melt-quenched amorphous InGaZnO4 (quench rate 270 K/ps), O atom (bonded to 2 In and 2 Zn; to 2 In and 1 Zn without the defect; 3.38 Å from the defect) at an O vacancy (charge +2; the missing O was bonded to 1 In, 1 Ga and 2 Zn; nearest metals Ga at 2.2 Å, In at 2.4 Å, Zn at 2.7 Å, Zn at 2.9 Å and Ga at 3.3 Å) | HSE06 on r2SCAN geometries (remark: such values missed their lab check; a learned potential made the glass) | ¹⁷O QCC (C_Q): 3.41 MHz